{"formula": "Mg2Sc2Au2AgZn", "sg": "#115", "case": "neutral Mg vacancy, supercell size: 32 atoms", "xc": "DFT (r2SCAN)", "density of states within about 0.4 eV of the Fermi level [states/eV per atom]": 0.528}
{"formula": "ordered TiMnRhGa0.5Al0.5", "sg": "#115", "case": "neutral Al-on-Ga antisite, supercell size: 32 atoms", "xc": "DFT (PBEsol)", "density of states within about 0.4 eV of the Fermi level [states/eV per atom]": 0.901, "spin polarisation near the Fermi level [%]": -73.54, "net spin moment of the cell [μB]": 7.53, "largest spin moment on one atom [μB]": 1.120}
{"formula": "Ba2SmCu3O6", "sg": "#123", "xc": "MGGAC", "density of states within about 0.4 eV of the Fermi level [states/eV per atom]": 0.525, "spin polarisation near the Fermi level [%]": 43.70, "largest spin moment on one atom [μB]": 4.883}
{"formula": "Ti2IrCo2PtAl2", "sg": "P-4m2", "case": "neutral Co-on-Al antisite, 32-atom cell", "xc": "DFT (PBEsol)", "density of states within about 0.4 eV of the Fermi level [states/eV per atom]": 0.693, "spin polarisation near the Fermi level [%]": -0.29, "net spin moment of the cell [μB]": 8.95, "largest spin moment on one atom [μB]": 1.396}
{"formula": "PdAgTl2Cl6", "sg": "#225", "case": "neutral Tl vacancy, supercell size: 40 atoms", "xc": "r2SCAN+SOC", "density of states within about 0.4 eV of the Fermi level [states/eV per atom]": 0.243}
{"formula": "Au2InSn3", "sg": "#187", "xc": "TPSS", "density of states within about 0.4 eV of the Fermi level [states/eV per atom]": 0.456}
{"formula": "In2ScAg3", "sg": "#123", "xc": "OFR2", "density of states within about 0.4 eV of the Fermi level [states/eV per atom]": 0.473}
{"formula": "Y6GeP2Se3", "sg": "#2", "xc": "r2SCAN+rVV10", "density of states within about 0.4 eV of the Fermi level [states/eV per atom]": 0.271}
{"formula": "NbW3", "sg": "Immm", "xc": "BLYP", "density of states within about 0.4 eV of the Fermi level [states/eV per atom]": 0.432}
{"formula": "La8As4PSe3", "sg": "#166", "xc": "r2SCAN+D3(BJ)-ATM+SOC", "density of states within about 0.4 eV of the Fermi level [states/eV per atom]": 0.347}
{"formula": "Ni2ZnAl2", "sg": "#164", "xc": "SCAN", "density of states within about 0.4 eV of the Fermi level [states/eV per atom]": 0.413}
{"formula": "Hf3Ge2", "sg": "P4/mbm", "case": "Co substituting for Hf (6-fold site), 8.33% Co", "xc": "DFT (r2SCAN)", "density of states within about 0.4 eV of the Fermi level [states/eV per atom]": 0.580}